{"compound": "Y₂MgAu₃Al₄", "space_group": "P4̄m2", "method": "DFT-r2SCAN", "nearest-neighbour Au–Al distance [Å]": 2.46, "nearest-neighbour Mg–Al distance [Å]": 2.67, "nearest-neighbour Y–Al distance [Å]": 3.22}
{"compound": "Zr₃Cu₂Zn₇", "space_group": "R3̄m", "method": "DFT-r2SCAN", "V_zz at the Cu nucleus [×10²¹ V/m²]": -1.94, "η of the EFG at Cu": 0.00, "magnitude of the Cu quadrupole coupling constant [MHz]": 10.3, "highest pure quadrupole resonance frequency of copper [MHz]": 5.17}